formula  case  method  remark  lowest-energy removal cost among the sites examined, any ligands taken off the surface [eV]
amorphous HfO2 with 6.7 × 10¹⁴ OH cm⁻² originally, after conversion of 6.7 × 10¹⁴ cm⁻² of them to F  removal of one surface atom as HfF4(g), 1.20 nm² supercell  r2SCAN+rVV10  not checked against measurements; a rebuilt layer, which a real surface needn't reach; an upper bound; one patch of a glass that a learned potential made  6.18
Si0.5Ge0.5(100)-(2×1) with one H per dimer atom, after I substitution of 3.3 H per nm²  removal of one surface atom as SiI4(g), 1.23 nm² supercell  rev-vdW-DF2//r2SCAN+rVV10  not checked against measurements; an upper bound; one random arrangement of the alloy  5.46
initially bare Ge(100), with buckled dimers (p(2×2)), after adsorbing 12.5 Cl per nm²  removal of one surface atom as GeCl4(g), 1.28 nm² cell  RPBE//r2SCAN+rVV10  not checked against measurements; a rebuilt layer, which a real surface needn't reach; an upper bound  0.35
AlN(10-10), with one NH2 on each top Al and one H on each top N, after replacing 4.3 NH2 per nm² by Cl  removal of one surface atom as AlCl3(g), 0.93 nm² supercell  HSE06//r2SCAN+rVV10  not checked against measurements; an upper bound  7.43
Si(100)-(2×1), with one OH and one H on each dimer, and every OH on the same side of the row, after replacing 2.5 OH per nm² by F  removal of one surface atom as SiF2(g), 1.18 nm² cell  rev-vdW-DF2//r2SCAN+rVV10  not checked against measurements; an upper bound  4.47
clean Ir(111) surface after uptake of 15.7 Cl atoms/nm²  removal of one surface atom as IrCl3(g), 0.76 nm² supercell  r2SCAN+rVV10  not checked against measurements; a rebuilt layer, which a real surface needn't reach; an upper bound  3.69
clean Al(100) surface after uptake of 25.1 H atoms/nm²  removal of one surface atom as AlH3(g), 1.27 nm² supercell  RPBE//r2SCAN+rVV10  not checked against measurements; a rebuilt layer, which a real surface needn't reach; an upper bound  1.13
hydroxyl-terminated cubic bixbyite Y2O3(111) carrying 3.1 bridging OH groups per nm², after 2.1 OH groups per nm² were each replaced by one Cl  removal of one surface atom as YCl3(g), 1.94 nm² supercell  RPBE//r2SCAN+rVV10  not checked against measurements; an upper bound  9.10